Calculated properties

Task: estimate the r2SCAN meta-GGA result for an O atom (bonded to 2 In and 2 Ga; 1.77 Å from the defect) at an O vacancy holding one H (charge +1; as H on metal; the missing O was bonded to 3 Ga; nearest metals Ga at 1.6 Å, Ga at 2.1 Å, Ga at 2.7 Å, Ga at 2.8 Å and In at 3.3 Å) in non-crystalline InGaZnO4 formed by cooling at 3 kelvin per picosecond (remark: not checked against measurements; a learned potential made the glass; includes a lasting rearrangement of the glass; without the cell's charged background, about 0.2 eV higher per unit of positive charge; with the core hole its sign may differ).
Answer: initial-state O 1s binding energy relative to the average for oxygen in the defect-free film 0.03 eV and initial-state O 1s core-level binding energy shift relative to the same atom in the defect-free structure 0.51 eV